Crystal  Space group  Theory  Remark  Result
Hf2Pd2LiAg  Amm2  BEEF-vdW  -  density of states within about 0.2 eV of the Fermi level 0.426 states/eV per atom
tetragonal intermetallic FeCo$_{2}$In$_{4}$  #139  GGA-PBEsol  doubtful  density of states within about 0.4 eV of the Fermi level 0.713 states/eV per atom; spin polarisation near the Fermi level -17.17 %; largest spin moment on one atom 1.639 μB
KHg2AlS4  I222  GGA-PBEsol  -  hole mass (harmonic mean over directions) 1.386 m_e; shear modulus (Hill average) 12.21 GPa; Young's modulus (Hill average) 31.45 GPa; Poisson's ratio (Hill average) 0.288; longitudinal speed of sound in a polycrystal 2.896 km/s; transverse speed of sound in a polycrystal 1.579 km/s
rhombohedral La$_{6}$BiAsO$_{12}$  #148  r2SCAN+D3(BJ)-ATM  -  hole mass (harmonic mean over directions) 4.673 m_e; highest zone-centre vibration of the computed cell 502.5 cm⁻¹